1. LiVOsSn in F-43m: HSE06 (remark: doubtful: it includes the strain energy of another functional's geometry) E_form -0.3 eV per atom
2. Sc2InY2N5 in C2/m: PBEsol E_form -1.5 eV per atom